Task: estimate the DFT (r2SCAN) result for a slab cut parallel to the (11-20) plane of Rb3HCl2 (film thickness ~9 Å, {110}-oriented with respect to the parent cubic axes).
Answer: ionization energy 3.93 eV

Q: What does DFT (r2SCAN) give for the (010) surface of BaSrMgAs2 (space group Cmc21) (17.3 Å film)?
A: The ionization energy is 2.78 eV.

Task: estimate the rev-vdW-DF2 result for an isolated sheet of Sn3S4Se2 (space group C2/m, no. 12) (2-layer).
Answer: ionization energy 6.28 eV

Task: estimate the hybrid DFT (HSE06) result for GaAl2As3 (100) (space group Cmc21, no. 36) (12.0 Å thick).
Answer: ionization energy 5.72 eV

Q: What does WC give for the (100) surface plane of TlGaSe2 (thallium gallium selenide) (space group I4/mcm, no. 140) (4.0 Å thick)?
A: The ionization energy is 5.42 eV.

Task: estimate the TM result for the (010) surface of GaAl4P4As (space group Cm) (3.9 Å film).
Answer: ionization energy 5.92 eV

Q: What does MS1 give for Cd2SnSiP4 (100) (space group I-4, no. 82) (14.4 Å thick)?
A: The ionization energy is 5.12 eV.

Task: estimate the DFT (r2SCAN) result for Ag2Zn2TeO6 (010) (space group C2/m, no. 12) (9.2 Å thick).
Answer: ionization energy 5.35 eV

Q: What does hybrid DFT (HSE06) give for NaMg2InSe4 (100) (space group I-42m, no. 121) (15.6 Å thick)?
A: The ionization energy is 6.10 eV.

Q: What does DFT (r2SCAN) give for ordered K0.2Na0.8I (100) (space group Immm, no. 71) (9.2 Å thick)?
A: The ionization energy is 5.82 eV.

Q: What does DFT (r2SCAN) give for the (110) surface of CdSn4Se5 (space group I4/mmm) (11.8 Å film)?
A: The ionization energy is 4.25 eV.

Task: estimate the r2SCAN+rVV10 result for the (111) surface of vacancy-ordered double perovskite Rb2HfCl6 (space group Fm-3m) (11.7 Å film).
Answer: ionization energy 7.20 eV

Q: What does r2SCAN+D3(BJ)-ATM give for an isolated sheet of W2Mo3S4Se6 (space group Cm, no. 8) (1 ML)?
A: The ionization energy is 5.66 eV.

Task: estimate the DFT (r2SCAN) result for Tl2HgGeTe4 (100) (space group I-42m, no. 121) (4.2 Å thick).
Answer: ionization energy 5.20 eV

Task: estimate the DFT (PBEsol) result for a slab cut parallel to the (11-20) plane of MgCu2Se2 (ca. 8 Å thick, in the ordered crystal's own setting, outermost Se sites occupied by Te).
Answer: ionization energy 4.41 eV

Task: estimate the DFT (PBEsol) result for PtPS (001) (space group P213, no. 198) (11.6 Å thick).
Answer: ionization energy 5.29 eV